First-principles data

oxygen interstitial close to the amorphous HfO2/amorphous In3GaZn2O8 interface, 1.8 Å into the amorphous In3GaZn2O8 from interface 1, bonded to 1 Hf + 1 O at charge +2, bonded to 1 Hf + 2 Zn at charge -2 | HISS (remark: one site in one model; its depth differs with its charge; the same calculation in HSE06 missed its lab check) | Et − Ev (0/-2), a-In3GaZn2O8: 2.15 eV